DFT results

## rhombohedral Br$_2$Pd in R-3m, freestanding sheet, thickness of 3 layers
LDA results
computed bandgap energy: 0.00 eV

## orthorhombic Ge$_2$SbSc$_3$Se$_4$Te$_4$ in C222
PBE results
computed bandgap energy: 0.29 eV

## hexagonal CIn$_2$O in P-6m2, (11-20) surface, film thickness 5.8 Å
LDA results
computed bandgap energy: 0.00 eV

## 4H-CSi in P6$_3$mc
HSE06 results
computed bandgap energy: 3.18 eV
experimental value: band gap 3.26 eV (4H, below 5 K)